First-principles data

Cu2YBaO5 in P4/mmm, No. 123, under biaxial strain of -1.5% in the (001) plane by DFT (PBE) => volume 12.5 Å³/atom